[PBEsol on HSE06 geometries] β-Si3N4, germanium-silicon pair (Ge_Si–Si_N), charge +2, spin 1/2, on the N site with 3 Si at a mean 1.74 Å, about Cs symmetry, nucleus: N with 3 Si at 1.73 Å, 5.39 Å from the atom with the most spin, mean of 2 alike: ¹⁴N Fermi contact hyperfine constant = 1.17 MHz, ¹⁴N dipolar HFCC A_dip (A∥ = A_iso + 2A_dip) = 0.31 MHz, e²Qq/h (¹⁴N) = -2.15 MHz, Voronoi spin population of the atom = 0.005 electrons
[RPBE] Ti diffusion along the Σ11 (113)[1-10] symmetric tilt grain boundary in fcc Al (remark: the same calculation in r2SCAN missed its lab check): segregation energy from the Al lattice interior, most stable bulk site as reference (negative = stable segregation) = -0.05 eV
[HSE06] O vacancy plus H close to the interface between orthorhombic-phase Hf0.5Zr0.5O2(100) and amorphous SiO2, 3.0 Å from interface 1, on the orthorhombic Hf0.5Zr0.5O2 side (remark: one site in one model; this method missed its lab check): isotropic 91Zr hyperfine parameter at the most spin-polarized atom in charge state 0 = 85.2 MHz
[PBE0-D3(BJ)//ωB97X-D3(BJ)] vapor-phase conversion of GaF3 to Ga(CH3N(CH3)NH)F2 by protonolysis with (CH3)2NNH2 (byproduct HF): ΔrH(298 K) = 22.3 kJ mol⁻¹
[PBEsol on HSE06 geometries] wurtzite GaN, potassium dopant on a gallium site, charge +1, spin 3/2, about Cs symmetry, nucleus: Ga with 4 N at 1.92 to 1.94 Å, 1.94 Å from the atom with the most spin, mean of 4 alike (remark: a state with opposed spins is lower; the ground state is unsure): CQ(⁶⁹Ga) = 11.6 MHz, Voronoi spin population of the atom = -0.003 electrons
[r²SCAN] a-InGaZnO (In:Ga:Zn = 3:1:1), O atom (bonded to 3 In; to 3 In and 1 Ga without the defect; 3.36 Å from the defect) at an O vacancy (charge 0; the missing O was bonded to 4 In; nearest metals In at 1.8 Å, In at 2.1 Å, In at 2.4 Å, In at 2.6 Å and In at 3.8 Å) (remark: such values missed their lab check; a learned potential made the glass): ¹⁷O C_Q = 3.27 MHz, quadrupolar asymmetry parameter ηQ = 0.89
[PW6B95-D3(BJ)//ωB97X-D3(BJ)] gas-phase ligand exchange Rh(EtCp)(cod) + Al(CH3)3 → Rh(CH3)(cod) + Al(EtCp)(CH3)2, cod: 1,5-cyclooctadiene (remark: not checked against measurements): ΔrH(298 K) = 145.4 kJ mol⁻¹
[PBE0-D3(BJ)//ωB97X-D3(BJ)] product complex (PC) for the ligand exchange Sn(CH3)4(g) + AlCl3(g) → Sn(CH3)3Cl(g) + Al(CH3)Cl2(g), singlet state (remark: not checked against measurements): relative enthalpy at 298 K (vs. separated reactants) = -71.9 kJ mol⁻¹
[r²SCAN] TaSi2 (P6222), C migration by the interstitial mechanism, at the highest saddle for diffusion along [001], C next to 1 Si and 1 Ta: closest C-Si contact = 1.74 Å, closest C-Ta contact = 1.92 Å, C offset from the nearest ideal Si position = 1.13 Å, site-to-site distance d for the C jump = 1.57 Å
[PBEsol ΔSCF on HSE06 geometries] HfO2 on SiO2 (both amorphous), Si atom (bonded to 4 O at 1.61 to 1.66 Å; 3.8 Å from the defect's centre; 0.8 Å into the amorphous SiO2 from the interface) at interstitial O (charge 0; 1.8 Å into the amorphous HfO2 from the interface) in a stack (remark: atoms' shifts narrowly missed their lab check; one small model of the interface; includes a wider rearrangement of the stack; atoms move off their sites; the frozen core made Si's shifts 12% too large in test molecules): Si 2p BE shift vs. the same atom without the defect = 0.15 eV, initial-state contribution to the Si 2p core-level shift relative to the same atom without the defect = 0.13 eV, Si 2p chemical shift due to final-state effects, relative to the same atom in the defect-free system = 0.02 eV
[rev-vdW-DF2] atomic I adsorbed on Co/Si-terminated CoSi(100) precovered with 4.3 PF3 per nm², 1.17 nm² cell (remark: this method missed its lab check on clean surfaces): adsorption energy, with more negative values meaning stronger binding = -2.57 eV, ΔΔE_ads vs. clean surface (positive = weaker binding) = 0.13 eV
[HISS] diamond cubic Si, aluminum-iron pair (Al_Si–Fe_i), overall spin moment 4 μB when the defect charge is +1, 3 μB when it is 0 (remark: from an extrapolated curve; such barriers missed their lab check, and real ones can be far lower): hole capture barrier Eb (classical, CCD, initial charge state q = 0) = 0.11 eV